First-principles data

1. Tl2WCl4Br2 in No. 12, neutral Cl on the Br site (ClBr), vs. pure elements, 36 atoms/cell: PET-MAD-S 1.6 (machine-learned potential) formation energy -0.38 eV
2. ordered Cs0.2Rb0.8Br in No. 71, Ba incorporated on the Rb sublattice (BaRb) (site 2 of 2), 1 in every 12 substituted: vdW-DF3-opt2 (remark: doubtful: it includes the strain energy of another functional's geometry) substitution energy 0.61 eV
3. Ni2SnS4 (nickel tin sulfide) in No. 227: r2SCAN density of states within about 0.4 eV of the Fermi level 0.749 states/eV per atom
4. intermetallic Rh3Al4(0001) surface in No. 166, 20.2 Å thick: WC density of states within about 0.2 eV of the Fermi level 0.464 states/eV per atom
5. HfZr5C5 (hafnium zirconium carbide) in No. 2: r2SCAN density of states within about 0.4 eV of the Fermi level 0.298 states/eV per atom
6. intermetallic ZrTaNb2 in No. 123, W incorporated on the Nb sublattice (WNb), with 5% tungsten: r2SCAN density of states within about 0.4 eV of the Fermi level 1.392 states/eV per atom
7. ordered PbS0.5Se0.5 in No. 69: PET-MAD-S 1.6 (machine-learned potential) (remark: without LO-TO splitting) highest zone-center phonon frequency 190 cm⁻¹
8. TiVW4N6 (titanium vanadium tungsten nitride) in No. 6, neutral W vacancy (Vac(W)) (site 2 of 4), 24-atom host supercell: PBEsol density of states within about 0.4 eV of the Fermi level 0.215 states/eV per atom
9. Zr4AlGe7 in C2, neutral Ge vacancy (site 1 of 5), 48-atom cell, from the pure elements: r2SCAN+SOC (remark: doubtful: it includes the strain energy of another functional's geometry) formation energy 2.34 eV
10. L12 Ni3Fe in Pm-3m, In substituting for Ni, 4.17% In: PBEsol lattice constant a 3.520 Å, mean distance from the doped site to its 12 nearest neighbours 2.574 Å, change in volume per atom 2.755 %
11. MgSiPAs in No. 24: HSE06 volume 22.0 Å³ per atom
12. alpha-FeSi2, Al incorporated on the Si sublattice (AlSi), 1 in every 36 substituted: r2SCAN lattice constant a 2.682 Å, lattice constant c 5.124 Å, mean distance from the doped site to its 5 nearest neighbours 2.419 Å, change in volume per atom 0.454 %